DFT results

In4AsPSb2 in Cm
functional: rSCAN
remark: doubtful: it includes the strain energy of another functional's geometry
energy of mixing from In2AsSb and In2PSb in the Cm structure: 1.708 meV/atom